Computed values

r2SCAN gives WTaNaN4 (P21/m, no. 11) a calculated density of 7.86 g/cm^3, an energy relative to competing phases of 34 meV atom⁻¹ and a crystal binding energy relative to isolated atoms of 5.97 eV per atom.